Calculated properties

palladium platinum carbide Pd2PtC2 [C2, monoclinic] by r2SCAN => ΔEf 0.76 eV/atom
K2MgSSe3Zr [P1, triclinic] by PET-OMat-S (machine-learned potential) => bulk modulus B 39 GPa
TiC [P63/mmc] by MEAM (force field) => bulk modulus B 240 GPa; vs expt.: TiC (cubic, Fm-3m): bulk modulus 242 GPa (polycrystal, 293 K)
hafnium titanium germanide HfTiGe [P4/nmm, tetragonal], +3% biaxial strain in the (110) plane by rMS-RPBEl => computed band gap Eg 0.00 eV
Al4NP2Sb [Pm, monoclinic], Pm order with 46% unlike pairs by PBEsol => DOS near EF (about ±0.4 eV) 0.170 states/eV per atom
LuPdSn2 [P4/nmm] by LDA (VWN) => DOS near EF (about ±0.2 eV) 0.516 states/eV per atom
Cl [P21/c, monoclinic] by DD-r²SCANH => computed direct band gap 4.282 eV
TiCu4Al3 [P4/mmm] by PBEsol => DOS near EF (about ±0.2 eV) 0.514 states/eV per atom